DFT results

Calculations on layered perovskite Sr2RuO4 in I4/mmm (+0.8% biaxial strain in the (001) plane) with PBE yield a net magnetic moment μ of 0.09 μB/atom.
With PBE, we obtain for β-Li3N in P63/mmc a calculated minimum direct band gap of 2.203 eV.
Calculations on Ba3MnSb3 in Cmce with PBE yield a ΔEf of -0.80 eV/atom.
With MACE-MPA-0 (machine-learned potential), we obtain for CuAu-ordered GaSb0.5As0.5 in P-4m2 (+1.6% biaxial strain in the (110) plane) a lowest optical-branch frequency at the BZ center (negative for an imaginary mode) of 64.52 cm-1.
Calculations on cubic Mo4GaSe8 in F-43m (+2.4% biaxial strain in the (110) plane, other dimensions held) with PBEsol (remark: doubtful: the gap is so narrow that the bands may be crossed or inverted) yield a calculated energy band gap of 0.04 eV.
Calculations on CuInPI in I212121 (+3% shear strain between [010] and [001]) with HSE06 (remark: doubtful: the step to a band edge, which was taken from another method's bands, may not hold here) yield a calculated energy band gap of 1.04 eV.
With r2SCAN+rVV10, we obtain for orthorhombic WVSi2 in Pmm2 an atomic volume of 13.8 Å³/atom.
Calculations on orthorhombic VWN2 in Imm2 with PBE yield a distance from V to its farthest first-shell neighbor of 2.143 Å.
With r2SCAN+D3(BJ), we obtain for Zr3TaS8 in P2/m (remark: doubtful: the average over energy may be far from the value at the Fermi level itself, and can even change the other way) a DOS within ~0.4 eV of EF of 0.267 states/eV per atom.
Calculations on CdCl2-type NiCl2 (-1.5% biaxial strain in the (0001) plane) with B3LYP yield a calculated energy band gap of 3.82 eV. Measurements on unstrained NiCl2 (R-3m) find a band gap of 4.7 eV.
Calculations on trigonal Mg3Co5O8 in P3m1 with rigid-ion Morse (force field) (remark: not the ground state; without LO-TO splitting) yield a highest Γ-point phonon frequency of 668 cm-1.
Calculations on monoclinic La2NiSnO6 in P21/c (no spin) with vdW-DF-C09 (remark: doubtful: it includes the strain energy of another functional's geometry) yield a relative energy E_rel (FM-initialized state taken as zero) of 566.0 meV per Ni atom.